Calculated properties

## ordered Hf₀.₇₅Zr₀.₂₅Se₂ (P-3m1), neutral point defect V(Hf) (site 2 of 2), supercell of 36 atoms
PBE+D3(BJ) results
remark: doubtful: the moment doesn't fit the electron count, so bands are partly filled on this k-mesh
net spin moment of the cell: 1.745 μB
largest spin moment on one atom: 0.177 μB

## ordered GaTe₀.₂₅Se₀.₇₅ (P3m1), point defect Si(Ga) (site 4 of 4), 25% Si doping
PBE+D2 results
remark: doubtful
net spin moment of the cell: 0.109 μB
largest spin moment on one atom: 0.022 μB

## Li3BaGaTe4 (P-43m), neutral Te-on-Li antisite, 36-atom cell
revPBE+D3(BJ) results
net spin moment of the cell: 1 μB
largest spin moment on one atom: 0.502 μB

## ordered KCl₀.₆Br₀.₄ (R-3m), point defect Sr(K) (site 3 of 3), 6.67% Sr doping
PBEsol results
remark: doubtful: the moment doesn't fit the electron count, so bands are partly filled on this k-mesh
net spin moment of the cell: 0.555 μB
largest spin moment on one atom: 0.009 μB

## HfSnS4 (P-3m1), Nb substituting for Hf, 1 in 4
PBE+D3(BJ) results
remark: doubtful
net spin moment of the cell: 0.925 μB
largest spin moment on one atom: 0.486 μB

## Cs₆Cl₅Br (Cmmm), neutral point defect V(Cl) (site 2 of 3), supercell of 24 atoms
WC results
remark: doubtful
net spin moment of the cell: 0.001 μB
largest spin moment on one atom: 0.000 μB

## rock salt cesium chloride (Fm-3m), point defect S(Cl), 1 out of 16
WC results
net spin moment of the cell: 1 μB
largest spin moment on one atom: 0.904 μB

## magnesium aluminate (R3m), point defect N(O) (site 2 of 4), 1 out of 16
LAK results
net spin moment of the cell: 1 μB
largest spin moment on one atom: 0.535 μB

## YAl3O6 (C2/m), neutral Al vacancy (6-fold site), 30-atom cell
PBE results
net spin moment of the cell: 3 μB
largest spin moment on one atom: 0.356 μB

## Sc₄Y₃N₇ (C2/m), neutral point defect V(Y) (site 1 of 2), supercell of 42 atoms
r2SCAN+rVV10 results
remark: doubtful: the moment doesn't fit the electron count, so bands are partly filled on this k-mesh
net spin moment of the cell: 1.556 μB
largest spin moment on one atom: 0.299 μB

## ordered CoGe₀.₂₅Si₀.₇₅ (R3), neutral point defect V(Ge), supercell of 32 atoms
PBEsol results
remark: doubtful: the moment doesn't fit the electron count, so bands are partly filled on this k-mesh
net spin moment of the cell: 3.559 μB
largest spin moment on one atom: 0.404 μB

## LaYAl₂O₆ (R32), point defect Ti(Y), 1 out of 4
LDA results
net spin moment of the cell: 1 μB
largest spin moment on one atom: 1.039 μB

## In₂AlSbAs₂ (P3m1), neutral point defect V(Sb), supercell of 24 atoms
LDA results
remark: doubtful: the moment doesn't fit the electron count, so bands are partly filled on this k-mesh
net spin moment of the cell: 0.663 μB
largest spin moment on one atom: 0.114 μB

## germanium selenide, point defect Al(Ge) in a sheet, 25% Al doping
HSE06 results
remark: doubtful
net spin moment of the cell: 0.111 μB
largest spin moment on one atom: 0.027 μB

## GaAl₂As₃ (P3m1), neutral point defect V(As) (next to 4 Al), supercell of 24 atoms
rSCAN results
remark: doubtful: the moment doesn't fit the electron count, so bands are partly filled on this k-mesh
net spin moment of the cell: 0.779 μB
largest spin moment on one atom: 0.056 μB

## Hf₂GeSiO₈ (I-4), point defect Bi(Hf) (site 2 of 2), 1 out of 4
LDA+U results
remark: doubtful
net spin moment of the cell: 0.002 μB
largest spin moment on one atom: 0.000 μB

## InGaO₃ (R3c), point defect Mo(In), 25% Mo doping
PBEsol results
net spin moment of the cell: 2.92 μB

## Cs₂HF (R-3m), neutral point defect V(H), supercell of 28 atoms
PBEsol results
net spin moment of the cell: 1 μB
largest spin moment on one atom: 0.012 μB

## KMgScN₂ (P-4m2), point defect Sb(Mg), 1 out of 8
LDA results
remark: doubtful
net spin moment of the cell: 0.007 μB
largest spin moment on one atom: 0.001 μB

## monoclinic zirconia (P2₁/c), point defect N(O) (4-fold site), 12.5% N doping
LDA results
net spin moment of the cell: 1 μB
largest spin moment on one atom: 0.715 μB

## MgZn₃S₂Se₂ (P3m1), point defect In(Zn) (next to 4 Se), 1 out of 12
WC results
remark: doubtful: the moment doesn't fit the electron count, so bands are partly filled on this k-mesh
net spin moment of the cell: 0.661 μB
largest spin moment on one atom: 0.197 μB

## ordered Sr₀.₆Ca₀.₄O (C2/m), neutral point defect V(O) (next to 1 Ca and 5 Sr), supercell of 30 atoms
LDA results
net spin moment of the cell: 0.046 μB
largest spin moment on one atom: 0.002 μB

## HfTiZr₂O₈ (I-42m), point defect Nb(Hf), 1 out of 5
LDA results
net spin moment of the cell: 0.998 μB
largest spin moment on one atom: 0.718 μB

## InAl₂BP₄ (P3m1), neutral point defect V(Al) (site 1 of 2), supercell of 32 atoms
PBE+D3(BJ) results
remark: doubtful: the moment doesn't fit the electron count, so bands are partly filled on this k-mesh
net spin moment of the cell: 0.764 μB
largest spin moment on one atom: 0.112 μB